Simulation summary

DFT-r2SCAN run on Ca5Mg3 (No. 140) finished: Ca 3d projected DOS at the Fermi level (states/eV per Ca atom) = 0.80
DFT-r2SCAN run on ScTi2Zn6 (No. 191) finished: Sc 3d projected DOS at the Fermi level (states/eV per Sc atom) = 1.09, Ti 3d projected DOS at the Fermi level (states/eV per Ti atom) = 1.20, Zn 3d projected DOS at the Fermi level (states/eV per Zn atom) = 0.017